DFT results

orthorhombic SiAs2 (Pbam), Sn on As's site, site 4h at 0.1 0.61 0.5; r²SCAN+rVV10 with HSE06 band edges; number of unpaired electrons in the 0 charge state 1; number of unpaired electrons in the -1 charge state 0.00
wurtzite-derived Mg2SbN3, missing antimony atom (v_Sb); r²SCAN with HSE06 band edges; number of unpaired electrons in the +3 charge state 0.00; number of unpaired electrons in the +2 charge state 1; number of unpaired electrons in the +1 charge state 0.00; number of unpaired electrons in the -1 charge state 0.00
calcium tin oxide (CaSnO3) (#148), hydrogen interstitial defect (H_i); r²SCAN with HSE06 band edges (remark: further charges may be stable); number of unpaired electrons in the +1 charge state 0.00; number of unpaired electrons in the 0 charge state 1
Hf3O3N2 (#8), aluminum on the hafnium site (Al_Hf), site at 0 0 0, multiplicity 2, Wyckoff letter a; r²SCAN with HSE06 band edges (remark: further charges may be stable); number of unpaired electrons in the 0 charge state 1; number of unpaired electrons in the -1 charge state 0.00